Simulation summary

Task: estimate the r2SCAN result for tetragonal Ag4SnIn in P4/mmm, tetragonal.
Answer: N(E) within ~0.2 eV of E_F 0.253 states/eV per atom

Task: estimate the v2-sregTM result for CuBiOTe in P4/nmm (+1.5% uniaxial strain along [100]).
Answer: N(E) within ~0.2 eV of E_F 0.079 states/eV per atom

Task: estimate the r2SCAN result for tetragonal SrRhSi3 in I4mm, tetragonal.
Answer: N(E) within ~0.2 eV of E_F 0.354 states/eV per atom, polarization-averaged intraband plasma energy 4.292 eV, bare in-plane plasma frequency ω_p,ab 4.154 eV, intraband plasma energy for polarisation parallel to the c axis 4.555 eV, direction-averaged ρλ 17.56 10⁻¹⁶ Ω m² and in-plane ρλ product 18.57 10⁻¹⁶ Ω m²

Q: What does MS-B86bl give for CaNb2Pt2 in I4/mmm?
A: The N(E) within ~0.2 eV of E_F is 0.927 states/eV per atom.